Calculated properties

an O vacancy with added 2 F near the interface of GeO2 on Ge(001), 0.4 Å into the amorphous GeO2 from interface 1 by r²SCAN (remark: one site in one model; shallow levels aren't counted) → stable charge across the gap of Ge 0.00 e
α-cristobalite SiO2(101) surface with 4.9 single silanol groups per nm², N atom (in C4H11GaN2; bonded to 2 C and Ga; accepting an H bond from O; one of 2 alike) of the adsorbed product of the step O-Ga(NMe2)2* + H → O-Ga(NMe2)(NMeCH2)* + H2 (earlier: Ga(NMe2)3 monomer binds at O-H and loses NMe2 as HNMe2), adsorbate coverage of 0.61 per nm² by HSE06 ΔSCF on r2SCAN+rVV10 geometries (remark: not checked against measurements; the product may have lower forms) → core-level N 1s binding-energy shift (relative to N bonded to 2 C and Ga in gaseous Ga(NMe2)3) 0.75 eV
non-crystalline Ga-Zn oxide of metal composition Ga:Zn = 5:1, O atom (neighbours Ga at 1.83 Å (which has 4 O), Ga at 1.84 Å (4 O), Zn at 2.00 Å (4 O)), quenched, defect-free, sample ID 5, 1 eV broadening applied, energy calibrant: measured ZnO peak by r2SCAN with half a core hole (remark: not checked against measurements; a learned potential made the glass) → peak cross-section of the O K-edge absorption (1st of 3 peaks) 1.12 Mb, peak cross-section of the O K-edge absorption (2nd of 3 peaks) 1.12 Mb, peak cross-section of the O K-edge absorption (3rd of 3 peaks) 1.28 Mb
monoclinic HfO2 (P21/c), S on O's site next to interstitial H, on the O site with 3 Hf neighbours at a mean 2.08 Å, net spin 1 μB at charge 0 and 0 μB at charge -1 by HSE06 (remark: one charge is never the lowest (negative U); the host also self-traps holes; such energies were too low in their lab check) → vertical emission energy if radiative (hole capture at charge -1) 1.28 eV, vertical photoionization energy (hole release from charge 0) 4.71 eV
reaction TaCp2N* → TaCp2* + N* on N-terminated ε-TaN(10-11) by harmonic transition-state theory on RPBE//rev-vdW-DF2 (remark: the saddle has no imaginary mode on a rigid slab; the barrier may be far too high, as the path may not begin at the reactant's lowest pose) → log10 of the backward rate constant in s⁻¹ (300 °C, per site at unit coverages) -1.4
vitreous Na2Si2O5, one H2 molecule, at one cell's bottleneck, in a ring of 2 Na, 3 Si and 5 O atoms, centred 2 Å from the nearest atom of the undisturbed glass, closest contact H to O 2.15 Å by rev-vdW-DF2 on r2SCAN+rVV10 geometries (remark: not checked against measurements; a learned potential made the glass; a lower path may be missing) → barrier to permeation (highest point of the easiest path through the glass, relative to the free gas) 0.84 eV, barrier to diffusion (highest point of the easiest path through the glass, relative to the lowest site) 0.99 eV
amorphous InGaZnO4 surface carrying 6.9 × 10¹⁴ OH/cm², band of the rock of CH3 bonded to Ga (2 modes per cell) at the reacting site after the step O-GaMe2* + H2O → O-GaMe(OH)* + CH4 (earlier: GaMe3 binds at O-H and loses Me as CH4), in-plane cell area of 1.2 nm² by rev-vdW-DF2 (remark: not checked against measurements; one small patch, and a learned potential made the glass; the product may have lower forms) → infrared intensity (per cell, field normal to the surface) 22 km/mol
HF* → F* + H* bond scission on Si-terminated Mo3Si (110) pre-covered with 17.7 F nm⁻², in-plane cell area 1.35 nm² by RPBE//rev-vdW-DF2 (remark: the surface itself rearranges; the layer rearranges into a higher form than its reference, and a lower one may exist; the barrier may be too high, as the path starts above the reactants' lowest state) → reverse activation barrier from the separately adsorbed products 1.74 eV
gas-phase ligand-exchange reaction WH(O)2Cl + SiH4 → WH2(O)2 + SiH3Cl by ωB97X-D3(BJ) → W-Cl distance (reacting bond in the first reactant) 2.26 Å, W-Cl Mayer bond order (reacting bond in the first reactant) 1.08, Hirshfeld charge on the W in the first reactant 0.77 e, Si-H distance (reacting bond in the second reactant) 1.48 Å, Si-H Mayer bond order (reacting bond in the second reactant) 0.96, Hirshfeld charge on the Si in the second reactant 0.29 e
RuSi (No. 221), freestanding 2.27 nm thick membrane with (110) surface orientation, made, at 300 K, for charge transport in the [001] direction in a slab of 11 atomic planes by r²SCAN (remark: not checked against measurements) → ballistic conductance per width (Fermi level shifted by -0.2 eV) 18.1 G₀/nm, ballistic conductance per width (Fermi level shifted by -0.1 eV) 18.1 G₀/nm, ballistic conductance per width (Fermi level shifted by +0.1 eV) 17.2 G₀/nm, ballistic conductance per width (Fermi level shifted by +0.2 eV) 16.4 G₀/nm
wurtzite GaN with In on 16.7% of the cation sites, (0001) film at -3% biaxial strain, one quasi-random Ga40In8N48 cell, lowest unconstrained path found for polarization reversal in 48 formula units by HSE06 on r2SCAN+rVV10 geometries (remark: not checked against measurements) → switching barrier 124.4 meV per formula unit
the aqueous cleavage of the Ge-Ge bond of GeH2(GeH3)-GeH3 (a cluster model of germanium) by HF, 4 further explicit waters, etchant at 1 mol/L, direct path with no adduct by ωB97M-V/C-PCM//B3LYP-D4 (remark: this method missed its lab check; a structure keeps a stray imaginary mode; ωB97M-V's barriers for Ge and SiGe are far above those from measured etch rates) → Gibbs energy barrier at 25 °C (largest rise from the reactants or any minimum reached first) 162.6 kJ/mol, log10 of the Eyring rate per bond in s⁻¹ (25 °C, 1 mol/L of etchant) -15.7